DFT results

1. MgZnO2 [P4mm], -1.5% uniaxial strain along [001]: DFT (PBEsol) lattice parameter along the a axis 3.018 Å, lattice parameter c 12.52 Å, volumetric mass density 5.313 g cm⁻³, nearest-neighbor distance averaged over all atoms 2.080 Å, d_min(Mg–first shell) 2.064 Å, longest Mg bond length in the first coordination shell 2.135 Å
2. tetragonal TlCoRhF6 [P42nm, No. 102]: PBE+U lattice parameter along the a axis 5.264 Å, lattice parameter c 9.956 Å